Calculated properties

Mg3CdO4 [Pmn21]
functional: strained cells' stresses (r2SCAN)
longitudinal modulus, as AMSET was given it: 176 GPa

AlGeSe [R-3m], gap: HSE06
functional: Meep, on r2SCAN with the gap of HSE06
mask's difference in best focus between two pitches: 7.6 nm
contrast of the mask's dense lines: 92.4 %

Sr4CaO5 [R-3m]
functional: PBE0
formation energy: -2.82 eV per atom

Zn<sub>2</sub>TeSe [R3m]
functional: phonons at Γ and the response to a field (r2SCAN)
static permittivity, as AMSET was given it: 10.3
polar phonon's effective energy: 27 meV

LiZn<sub>2</sub>GaS<sub>4</sub> [I-42m], (001)-oriented surface
functional: r2SCAN meta-GGA
surface energy: 0.74 J/m²

Rh<sub>2</sub>Si [Pnma]
functional: r2SCAN meta-GGA
spin polarisation of the current, negative for the minority spin: 0.00 %
lowest plasma frequency of any direction: 2.87 eV
highest plasma frequency of any direction: 3.45 eV
resistivity times mean free path: 14.2 10⁻¹⁶ Ω m²
resistivity times mean free path, along the best axis: 11.7 10⁻¹⁶ Ω m²
resistivity times mean free path, along the worst axis: 16.1 10⁻¹⁶ Ω m²

CaTiGeO5 [C2/c]
functional: r2SCAN meta-GGA
lattice thermal conductivity along a at 300 K by the Boltzmann equation in r2SCAN: 2.74 W/(m K)
lattice thermal conductivity along b at 300 K by the Boltzmann equation in r2SCAN: 2.10 W/(m K)
lattice thermal conductivity along c at 300 K by the Boltzmann equation in r2SCAN: 2.88 W/(m K)
free path beyond which half of the heat is carried at 300 K by the Boltzmann equation in r2SCAN: 2.2 nm
mean lattice thermal conductivity with one isotope of each element at 300 K by the Boltzmann equation in r2SCAN: 2.60 W/(m K)
share of the heat-carrying phonons' scattering that is by four-phonon collisions at 300 K by the Boltzmann equation in r2SCAN: 11.9 %

Al<sub>6</sub>C<sub>3</sub>N<sub>2</sub> [R-3m]
functional: HSE06 hybrid DFT
calculated least direct gap: 3.26 eV